Computed values

K$_{4}$H$_{3}$F (I4/mmm); HLE17; mean electron mass 0.88 m_e
CsKLi2Cl4 (Cmmm); HISS+SOC; mean electron mass 0.51 m_e
Pb$_{7}$S$_{5}$Se$_{2}$ (R3m); GAM; mean electron mass 0.62 m_e
TaTe$_{2}$H (R3m); MS-PBEl; mean electron mass 0.42 m_e
TiPd$_{2}$O$_{6}$ (P$\bar{3}$1m); AK13; mean electron mass 0.70 m_e
NaSbSe$_{3}$ (C2/m); r2SCAN meta-GGA; mean electron mass 0.26 m_e
Ca$_{4}$MgS$_{5}$ (Immm); DFT-LDA (remark: doubtful); mean electron mass 0.41 m_e
Rb2KNa3F6 (C2); r2SCAN+D3(BJ); mean electron mass 0.55 m_e
PbCd$_{5}$S$_{6}$ (R3); mBJ; mean electron mass 0.36 m_e
NaAgTl$_{2}$S$_{2}$Se$_{2}$ (C2); r2SCAN meta-GGA; mean electron mass 0.10 m_e
RbO (Immm), on the lattice of CsO; DFT (PBEsol); mean electron mass 0.76 m_e
NaYIn2I6 (R3); r2SCAN+rVV10; mean electron mass 1.31 m_e
Sc$_{2}$PbZrO$_{6}$ (R3); DFT (PBEsol); mean electron mass 1.27 m_e
RbPCl₃F (P1, No. 1); HSE06 hybrid DFT (remark: doubtful); mean electron mass 5.00 m_e
Cd2HfO4 (C2/m); DFT-LDA; mean electron mass 0.28 m_e
In$_{2}$AlGaS$_{2}$Se$_{2}$ (Pm); PBEsol+D3(BJ); mean electron mass 0.17 m_e